Simulation summary

formula, space group, method, remark, BaAg3In–BaCu3In mixing energy (I4mm endmembers as reference) [meV atom⁻¹]
tetragonal BaCuAg2In, I4mm, PBEsol, doubtful: the cell and its end members may not have kept one structure, 6.344
tetragonal BaCu2AgIn, I4mm, r2SCAN, doubtful: the cell and its end members may not have kept one structure, -1.446